According to r2SCAN+D3(BJ), TiSe₂ (P6₃mc, No. 186) ((0001)-plane biaxial strain: +1.6%) (remark: without LO-TO splitting) has a highest zone-center phonon of 307 cm⁻¹.
According to LDA, LiYF₄ (P4/mmm, No. 123) (remark: doubtful: the cell is unstable against strain in DFT) has an elastic constant C11 of 190.4 GPa, an elastic constant C12 of 84.87 GPa, an elastic constant C13 of 29.42 GPa, an elastic constant C33 of 170.0 GPa and an elastic constant C44 of -34.94 GPa.